Task: estimate the DD-RSH-CAM result for Ni on Ga's site in CuAu-ordered GaAlAs2 (space group P-4m2) (an ordered alloy).
Answer: distance from the Ni atom to its nearest neighbour, As (charge 0) 2.47 Å, displacement of the Ni atom from the lattice site (charge 0) 0.08 Å, distance from the Ni atom to its nearest neighbour, As (charge -1) 2.47 Å and displacement of the Ni atom from the lattice site (charge -1) 0.08 Å